DFT results

PbGe3 in P-4m2, neutral Pb interstitial, 32-atom cell; PBEsol; maximum displacement of a host atom from its unrelaxed position 2.880 Å